Calculated properties

Calculations on AlP(001) covered by NiSi with r2SCAN meta-GGA yield a specific interfacial energy of 1.46 J/m2.
With r2SCAN meta-GGA, we obtain for ScNiSi on ZnO(000-1) a specific interfacial energy of -2.88 J/m2.
Calculations on Si(100) covered by BePd with r2SCAN meta-GGA yield a specific interfacial energy of 0.56 J/m2.
Calculations on diamond(111) covered by NiSi₂ with r2SCAN meta-GGA yield a specific interfacial energy of 2.89 J/m2.
Calculations on Ti2Ga on InGaP2(110) with r2SCAN meta-GGA yield a specific interfacial energy of -0.04 J/m2.
Calculations on ZrNi on diamond(001) with r2SCAN meta-GGA yield a specific interfacial energy of 2.18 J/m2.
With r2SCAN meta-GGA, we obtain for ScH2 on GaAs(110) a specific interfacial energy of 0.51 J/m2.
Calculations on CdTe(001) covered by La with r2SCAN meta-GGA yield a specific interfacial energy of -2.86 J/m2.
Calculations on BP(110) covered by ZrSi with r2SCAN meta-GGA yield a specific interfacial energy of 1.38 J/m2.
With r2SCAN meta-GGA, we obtain for AlN(101̄0) covered by ErAs a specific interfacial energy of 2.30 J/m2.
With r2SCAN meta-GGA, we obtain for Si(100) covered by Lu₃Si₅, with segregated Li a specific interfacial energy of 0.79 J/m2.
Calculations on Si(111) covered by IrSi, with segregated Sb with r2SCAN meta-GGA yield a specific interfacial energy of 0.96 J/m2.
With r2SCAN meta-GGA, we obtain for Cd₂SeTe(110) covered by Au a specific interfacial energy of 0.66 J/m2.
With r2SCAN meta-GGA, we obtain for MgIr2 on Si(001) a specific interfacial energy of -0.30 J/m2.
Calculations on AlAs(110) covered by Au₃Cu with r2SCAN meta-GGA yield a specific interfacial energy of 0.58 J/m2.
Calculations on AlGaAs₂(001) covered by NbNi₃ with r2SCAN meta-GGA yield a specific interfacial energy of 0.91 J/m2.
Calculations on WSi2 on Ge(110) with r2SCAN meta-GGA yield a specific interfacial energy of 1.81 J/m2.
Calculations on c-BN(110) covered by MgAu with r2SCAN meta-GGA yield a specific interfacial energy of 3.41 J/m2.
With r2SCAN meta-GGA, we obtain for Lu5Si3 on Si(111), with segregated Be a specific interfacial energy of 0.81 J/m2.
Calculations on diamond(111) covered by TiAl₃ with r2SCAN meta-GGA yield a specific interfacial energy of 3.19 J/m2.
Calculations on ZrCr2 on O-terminated diamond(001) with r2SCAN meta-GGA yield a specific interfacial energy of -5.06 J/m2.
Calculations on TiGe2 on ZnS(001) with r2SCAN meta-GGA yield a specific interfacial energy of 0.60 J/m2.
Calculations on GaN(0001) covered by TiOs with r2SCAN meta-GGA yield a specific interfacial energy of 2.01 J/m2.
Calculations on c-BN(001) covered by LaRu₂ with r2SCAN meta-GGA yield a specific interfacial energy of 2.53 J/m2.